LDA run on BaSrPBr [R3m] (remark: doubtful) finished: conduction-band effective mass = 0.26 m_e